With WC, we obtain for ZnCu2GeSe2STe in P1, triclinic (remark: doubtful: it includes the strain energy of another functional's geometry) an energy of mixing from Cu2ZnGeS3Te and Cu2ZnGeSe3Te in the Cm structure of 3.224 meV/atom. Calculations on ZnCu2GeSeS2Te in Cm, monoclinic with PBEsol+D3(BJ) (remark: doubtful: it includes the strain energy of another functional's geometry) yield an energy of mixing from Cu2ZnGeS3Te and Cu2ZnGeSe3Te in the Cm structure of 8.804 meV/atom.